Calculated properties

compound & system & theory & remark & minimum segregation energy over all sites, relative to the most stable bulk Rh site (negative if bound) [eV] \\
\hline
W at the Σ5 (001) twist grain boundary in fcc Rh & 1.38 solute atoms per nm² & GGA-PBEsol & the same calculation in r2SCAN missed its lab check & -0.18 \\